DFT results

| Crystal | Symmetry | Theory | Energy of mixing from CdS and HgS in the P63mc structure [meV/atom] |
|---|---|---|---|
| cadmium mercury sulfide Cd<sub>2</sub>HgS<sub>3</sub> | Cmc2<sub>1</sub> | PET-OMat-S+D3(BJ) (machine-learned potential) | 2.168 |